Simulation summary

When Ge₂SbScTe₅ (space group P3m1) (+2% uniaxial strain along [1-100]) is calculated with rev-vdW-DF2, the calculated energy gap is 0.36 eV.